Calculated properties

rMS-RPBEl gives a neutral missing tellurium atom (next to 2 Nb and 3 Te) in a sheet of NbGeTe4 (36-atom supercell) (remark: doubtful: the cells may differ in a second way, such as a distortion that only some of them made, so their differences needn't come from the stated change) a DOS near EF (about ±0.4 eV) of 0.406 states/eV per atom.